Computed values

| formula | functional | remark | reaction energy (each species adsorbed separately) [eV] |
|---|---|---|---|
| the reaction CH2CCH* → CHCCH* + H* on Si-terminated CoSi2(111) | optB88-vdW//rev-vdW-DF2 | not checked against measurements | 0.50 |